compound	symmetry	case	theory	remark	result
tetragonal AlGaSb2	P-4m2	-	PET-OMAD-S (machine-learned potential)	-	volume 28.8 Å³/atom
trigonal Ge6Si5Sn	P3m1	biaxially strained by -1.5% in the (0001) plane	GGA-PBEsol	-	cell parameter a 3.903 Å; unit cell dimension c 19.82 Å; volumetric mass density 4.412 g cm⁻³; ⟨d_NN⟩ 2.402 Å; shortest Sn–X distance (X in the first shell) 2.530 Å; maximum distance from Sn to its first-shell neighbors 2.632 Å
Mg2AgCd	Fm-3m	-1% uniaxial strain along [111]	LDA	-	density of states N(E) averaged over approximately E_F ± 0.2 eV 0.260 states/eV per atom; average Fermi velocity 12.97 10⁵ m/s; energy difference ΔE with respect to the unstrained lattice 0.896 meV atom⁻¹; uniaxial stress σ (positive in tension) -1.586 GPa
Sn3S2Se	C2/m	+1% uniaxial strain along [001]	HSE06@PBE	-	calculated band-gap energy 0.57 eV
ScYAl2N4	P4/mmm	on the lattice of ScInAl2N4	AM05	-	calculated band-gap energy 0.22 eV
tetragonal Ge2O3Sn	P4/mmm	-	GGA-PBEsol	-	calculated band-gap energy 0.00 eV
monoclinic Ge3Ni4Pt4Si5	Pm	-	RPBE	-	calculated band-gap energy 0.00 eV
monoclinic CGePb2	Pm	-	PET-OMat-S (machine-learned potential)	without LO-TO splitting	top zone-centre optical mode 820 1/cm
orthorhombic KNa2S3	Amm2	-	vdW-DF-cx	-	harmonic average of the effective mass of holes over crystal directions 1.438 m₀
hexagonal Ge3Sc10Si3	P-62m	-	rev-vdW-DF2	doubtful: it includes the strain energy of another functional's geometry	formation energy per atom -0.83 eV per atom
orthorhombic HfO4Sn	Cmmm	-	HSE	-	calculated direct gap E_g,dir 3.850 eV
cubic Co3Mn	Pm-3m	-	GGA-PBEsol	doubtful	density of states N(E) averaged over approximately E_F ± 0.2 eV 1.922 states/eV per atom; average Fermi velocity 2.176 10⁵ m/s
rhombohedral Al2SSe	R3m	biaxially strained by +1.2% in the (0001) plane	PBE+D4	-	volume 23.1 Å³/atom
Bi2SeTe2	-	freestanding sheet, uniaxial ΔL/L_0 = -1% along the in-plane direction orthogonal to a shortest lattice vector	HSE06@PBE	doubtful	electron affinity 4.67 eV
K2BaMgP2O8	P-3m1	-0.5% biaxial strain in the (0001) plane	HSE06@PBE	-	calculated direct gap E_g,dir 7.535 eV
trigonal Hf2N3Ru	P-3m1	-	LAK	-	density of states N(E) averaged over approximately E_F ± 0.4 eV 0.146 states/eV per atom